First-principles data

Ni<sub>3</sub>PdInBi (space group P-6m2) was studied in HISS+SOC, where its theoretical band gap equals 0.0 eV.

Within HSE06+D3, LaZnGeI (space group R-3m) ((0001)-plane biaxial strain: +3.6%) is found to have a theoretical band gap of 1.0 eV.

Within rev-vdW-DF2, ZrVW (space group Imma) is found to have a density of states within about 0.2 eV of the Fermi level of 1.197 states/eV per atom.

TaSiSe<sub>2</sub> (space group P6<sub>3</sub>/mmc) was studied in hybrid DFT (HSE06) (remark: without LO-TO splitting), where its highest zone-center phonon frequency equals 294 cm-1.